## MoOCl3* + Si* → MoOCl2* + SiCl* on Mo(110)
harmonic transition-state theory on r²SCAN+rVV10//rev-vdW-DF2 results
remark: the same calculation in rev-vdW-DF2 missed its lab check on barriers
log10 of the forward rate constant in s⁻¹ (200 °C, per site at unit coverages): -1.6
log10 of the forward rate constant in s⁻¹ (300 °C, per site at unit coverages): 1.0
log10 of the forward rate constant in s⁻¹ (400 °C, per site at unit coverages): 2.7
log10 of the backward rate constant in s⁻¹ (300 °C, per site at unit coverages): 5.6

## the reaction CCHCHCCHC* → CHCCHCHC* + C* on Ru(10-11)
harmonic transition-state theory on rev-vdW-DF2 results
remark: this method missed its lab check on barriers; the barrier may be too low, as DFT didn't follow the whole path
log10 of the forward rate constant in s⁻¹ (200 °C): -0.1
log10 of the forward rate constant in s⁻¹ (300 °C): 2.3
log10 of the forward rate constant in s⁻¹ (400 °C): 4.0
log10 of the backward rate constant in s⁻¹ (300 °C, per site at unit coverages): 0.9

## reaction Mo((CH3)3CN)(N(CH3)2)2* → Mo((CH3)3CN)(N(CH3)2)* + N(CH3)2* on Si-terminated hexagonal MoSi2(10-11)
harmonic transition-state theory on r²SCAN+rVV10//rev-vdW-DF2 results
remark: the same calculation in rev-vdW-DF2 missed its lab check on barriers; only an estimate, as no saddle converged
log10 of the forward rate constant in s⁻¹ (200 °C): 6.4
log10 of the forward rate constant in s⁻¹ (300 °C): 7.6
log10 of the forward rate constant in s⁻¹ (400 °C): 8.4
log10 of the backward rate constant in s⁻¹ (300 °C, per site at unit coverages): 0.7

## the reaction SiCl2OCH(CH3)2* → CH3CH(CH3)O* + SiCl2* on Si-terminated C54-TiSi2(111)
harmonic transition-state theory on RPBE//rev-vdW-DF2 results
log10 of the forward rate constant in s⁻¹ (200 °C): 7.5
log10 of the forward rate constant in s⁻¹ (300 °C): 8.5
log10 of the forward rate constant in s⁻¹ (400 °C): 9.2
log10 of the backward rate constant in s⁻¹ (300 °C, per site at unit coverages): 11.9

## reaction Mo((CH3)3CN)2(N(CH3)2)* → Mo((CH3)3CN)(N(CH3)2)* + (CH3)3CN* on Mo/N-terminated β-Mo2N(001)
harmonic transition-state theory on rev-vdW-DF2 results
remark: this method missed its lab check on barriers; the program warned about an electronic state; the barrier may be too low, as DFT didn't follow the whole path
log10 of the forward rate constant in s⁻¹ (200 °C): 1.6
log10 of the forward rate constant in s⁻¹ (300 °C): 3.6
log10 of the forward rate constant in s⁻¹ (400 °C): 5.0
log10 of the backward rate constant in s⁻¹ (300 °C, per site at unit coverages): 1.7

## adsorbed HF + adsorbed O → adsorbed OH + adsorbed F over Ir(111)
harmonic transition-state theory on r²SCAN+rVV10//rev-vdW-DF2 results
remark: the same calculation in rev-vdW-DF2 missed its lab check on barriers
log10 of the forward rate constant in s⁻¹ (200 °C, per site at unit coverages): 10.3
log10 of the forward rate constant in s⁻¹ (300 °C, per site at unit coverages): 10.6
log10 of the forward rate constant in s⁻¹ (400 °C, per site at unit coverages): 10.6

## elementary step Rh(CH3C(O)CHC(CH2)O)(CO)2* → Rh(CO)2* + CH3C(O)CHC(CH2)O* over the Rh(211) slab
harmonic transition-state theory on rev-vdW-DF2 results
remark: this method missed its lab check on barriers; an earlier saddle may be higher
log10 of the forward rate constant in s⁻¹ (200 °C): 5.3
log10 of the forward rate constant in s⁻¹ (300 °C): 6.5
log10 of the forward rate constant in s⁻¹ (400 °C): 7.3
log10 of the backward rate constant in s⁻¹ (300 °C, per site at unit coverages): 4.9

## the reaction SiH3* → SiH2* + H* on Co/Si-terminated CoSi2(110)
harmonic transition-state theory on r²SCAN+rVV10//rev-vdW-DF2 results
remark: the same calculation in rev-vdW-DF2 missed its lab check on barriers
log10 of the forward rate constant in s⁻¹ (200 °C): 12.1
log10 of the forward rate constant in s⁻¹ (300 °C): 12.3
log10 of the forward rate constant in s⁻¹ (400 °C): 12.5
log10 of the backward rate constant in s⁻¹ (300 °C, per site at unit coverages): 10.9